First-principles data

1. La₃ZnN, film with its surfaces parallel to the (112̄0) planes, about 11 Å thick (on the ordered crystal's own axes): HISS (remark: doubtful: this k-mesh is coarse for a metal) work function 2.19 eV
2. BaCF [C2/m, no. 12], P at the C position, 1 in 8: PBEsol+D3(BJ) (remark: doubtful: it includes the strain energy of another functional's geometry) substitution energy 0.70 eV
3. MgFe₄Sn₆ [I4̄2m, no. 121]: SevenNet-0 (machine-learned potential) lowest optical phonon at the zone centre (negative if imaginary) -66.52 cm⁻¹
4. RbScO₂(110) slab [I4̄2d, no. 122], 10.5 Å film: vdW-DF calculated smallest direct gap 2.720 eV
5. Rb₂CdNiF₆ [Fm3̄m, no. 225]: r²SCAN+rVV10 (remark: not the ground state) largest spin moment on one atom 1.755 μB
6. Fe₃CoPt₄(110) slab [P4/mmm, no. 123], 3.8 Å film: PBEsol work function 5.16 eV
7. RbCdGeAs₂(110) slab [P1̄, no. 2], 12.5 Å film: HISS ionization energy 4.14 eV
8. In2Ga5P4As3 [Cm], neutral In vacancy (site 1 of 2), 28-atom cell, from the pure elements: vdW-DF3-opt1 (remark: doubtful: it includes the strain energy of another functional's geometry) defect formation energy 3.22 eV
9. YAP (YAlO₃), La at the Y position, 1 in 8: DSH calculated widest gap near the Fermi level 8.641 eV, calculated gap between filled and empty levels 8.641 eV
10. ZrAuGa(112̄0) slab [P6₃mc, no. 186], 8.7 Å film: r2SCAN density of states within about 0.2 eV of the Fermi level 0.724 states/eV per atom
11. Rh₃Cu(101̄0) slab [R3̄m, no. 166], 7.7 Å film: vdW-DF-C09 work function 4.85 eV
12. Mg₂GeSiO₆ [P2₁/c, no. 14]: r²SCAN+rVV10 mean electron mass 0.48 m_e
13. Sr₂V₂O₇(110) slab [C2/m, no. 12], 5.9 Å film: PBEsol ionization energy 6.21 eV
14. Mg₄Pd₃ [R3̄, no. 148], neutral Pd on the Mg site (next to 7 Mg and 7 Pd), 28-atom cell: HSE06 density of states within about 0.4 eV of the Fermi level 0.330 states/eV per atom
15. Al₇P₃As₄ [R3m, no. 160], neutral vacant Al site (site 1 of 7), 56-atom cell: r2SCAN (remark: doubtful: the moment doesn't fit the electron count, so bands are partly filled on this k-mesh) net spin moment of the cell 1.222 μB, largest spin moment on one atom 0.388 μB
16. YAlN₂(010) slab [Pna2₁, no. 33], 14.0 Å film: HSE06 surface energy 1.50 J/m2
17. Ba₂GaSn₆(110) slab [Fm3̄m, no. 225], 10.8 Å film: HSE06 (remark: doubtful: it includes the strain energy of another functional's geometry) surface energy 0.38 J/m2
18. PdCoGe [P6̄2m, no. 189], neutral Co on the Ge site (next to 3 Co, 2 Ge and 6 Pd), 27-atom cell, from the pure elements: HSE06 (remark: not the ground state; doubtful: it includes the strain energy of another functional's geometry) defect formation energy 0.67 eV
19. HfTa5C6 [P4/mmm], neutral Hf-on-Ta antisite (site 2 of 3), 48-atom cell, from the pure elements: r2SCAN (remark: doubtful) defect formation energy -0.92 eV
20. SrRuGa, (101) film, about 8 Å thick (on the ordered crystal's own axes), with Sn for the outermost Ga: MS-PBEl work function 3.87 eV
21. Sc₆ZnBi₂(101̄0) slab [P6̄2m, no. 189], 13.5 Å film: LDA density of states within about 0.2 eV of the Fermi level 1.691 states/eV per atom
22. MoSi2-type Au2Al [I4/mmm]: r²SCAN+SOC energy of formation -0.33 eV/atom; vs measured: Au2Al (phase not stated): formation enthalpy -25 kcal/mol (298 K)
23. YSc₂AlC [P4/mmm, no. 123]: AM05 (remark: doubtful: the average over energy may be far from the value at the Fermi level itself, and can even change the other way) density of states within about 0.4 eV of the Fermi level 0.455 states/eV per atom
24. Mg₃CrN₄ [Pmn2₁, no. 31]: r2SCAN calculated widest gap near the Fermi level 2.030 eV, calculated gap between filled and empty levels 2.030 eV